When Co1 O6 Ru1 Ti1 in P-31c, No. 163 is calculated with r2SCAN+U, the oxygen electric field gradient (V<sub>zz</sub>) is 4.55 ×10²¹ V/m², the EFG asymmetry (O) is 0.17, the size of the O NMR quadrupolar coupling C<sub>Q</sub> is 2.82 MHz and the highest zero-field quadrupole resonance frequency of the O nuclei is 0.841 MHz.
We ran r²SCAN on V2RuN in P63/mmc and found that its size of the Ru NMR quadrupolar coupling C<sub>Q</sub> is 55.5 MHz, its highest zero-field quadrupole resonance frequency of the Ru nuclei is 16.7 MHz, its nitrogen electric field gradient (V<sub>zz</sub>) is 0.09 ×10²¹ V/m², its EFG asymmetry (N) is 0.00, its size of the N NMR quadrupolar coupling C<sub>Q</sub> is 0.047 MHz and its highest zero-field quadrupole resonance frequency of the N nuclei is 0.035 MHz.
We ran HSE06 on C1 Na1 O5 U1 in Pmn2<sub>1</sub>, No. 31 and found that its maximum absolute local magnetic moment on U (atomic-sphere integration) is 0.74 μB.
We ran r²SCAN on Ga1 Ge1 Na1 O4 in I-4, No. 82 and found that its energy separation ΔE to the next valence band is 0.10 eV.
We ran r²SCAN on Sr2ZnPoO6 in C2/m and found that its energy separation ΔE to the next valence band is 0.11 eV.
When Cs1 F7 Hg2 Na2 in I4/mmm, No. 139 is calculated with r²SCAN, the E<sub>form</sub> is -2.28 eV atom⁻¹.
When As2 Ba3 Na3 Sb1 in P-62m, No. 189 is calculated with r2SCAN+rVV10, the calculated band gap E<sub>g</sub> is 1.21 eV.
When Mn2 O6 Pd1 in C2/m, No. 12 is calculated with HSE06, the calculated band gap E<sub>g</sub> is 3.12 eV.
When Al2 Co2 Fe2 Ir1 Ni1 in P-4m2, No. 115 is calculated with r²SCAN, the absorptive part ε<sub>2</sub> of the interband dielectric function averaged from 800 to 2500 nm is 20.
When CsCoSbCl6 in P312 is calculated with r2SCAN+U+rVV10, the magnetization is 0.12 T.
We ran r²SCAN on Al1 La2 Pd3 Sn4 in P-4m2, No. 115 and found that its mean Bader charge on lanthanum atoms is 1.56 e, its mean Bader charge on palladium atoms is -0.99 e, its mean Bader charge on aluminum atoms is 1.16 e and its mean Bader charge on tin atoms is -0.33 e.
We ran r2SCAN+U on Ca2 Na3 O6 Pu1 in C2/m, No. 12 and found that its site-resolved magnetic moment (Pu) is 2.79 μB.
When Ta3W in Cmmm is calculated with r²SCAN, the plasma frequency ω<sub>p</sub> is 7.31 eV, the square root of the mean-square Fermi velocity is 6.02 ×10⁵ m/s, the electrical resistivity times electron MFP is 6.03 ×10⁻¹⁶ Ω m², the ħω_p,min is 6.79 eV, the largest intraband plasma frequency is 8.17 eV and the resistivity × MFP along the best axis is 4.79 ×10⁻¹⁶ Ω m².
We ran r2SCAN+U+rVV10 on Ag1 Br4 Cl2 Cu1 Rb2 in I4/mmm, No. 139 and found that its imaginary part of the interband dielectric function at 0.5 eV is 32, its imaginary part of the interband dielectric function at 0.75 eV is 16, its imaginary part of the interband dielectric function at 1 eV is 6.9, its imaginary part of the interband dielectric function at 1.25 eV is 7.3, its imaginary part of the interband dielectric function at 1.5 eV is 3.9 and its imaginary part of the interband dielectric function at 2 eV is 1.9.
We ran r²SCAN on NASICON-type Na<sub>4</sub>Zr<sub>2</sub>Si<sub>3</sub>O<sub>12</sub> and found that its stiffness coefficient c<sub>11</sub> is 225 GPa, its stiffness coefficient c<sub>12</sub> is 83.2 GPa, its stiffness coefficient c<sub>13</sub> is 60.7 GPa, its stiffness coefficient c<sub>33</sub> is 118 GPa, its stiffness coefficient c<sub>44</sub> is 63.0 GPa and its stiffness coefficient c<sub>14</sub> is -6.2 GPa.
We ran r²SCAN on Au1 Cu1 Mg3 Y3 Zn1 in P-6, No. 174 (remark: metallic, and in good metals electrons carry most of the heat) and found that its K/μ is 2.26, its compressional wave velocity is 4.35 km/s, its transverse speed of sound is 2.29 km/s, its mean sound velocity v<sub>m</sub> is 2.56 km/s, its Debye temperature is 271 K and its minimum lattice thermal conductivity is 0.63 W m-1 K-1.